Simulation summary

RPBE run on TiSi2 (Fddd, #70), off-center S on the Ti site, a < b < c (remark: not checked against measurements; a lower pair with a displaced host atom isn't counted; only metastable, as the same atoms are lower as a pair) finished: defect formation energy relative to the lowest-energy S site at the Si-rich limit where a native defect becomes spontaneous = 0.00 eV, defect formation energy relative to the lowest-energy S site, with chemical potentials halfway between their extremes = 2.35 eV